Within RPBE, a sheet of Al2Ga4Se3S3 (remark: doubtful: it includes the strain energy of another functional's geometry) is found to have an energy of mixing from Ga2SeS and Al2SeS as such sheets of -0.718 meV/atom.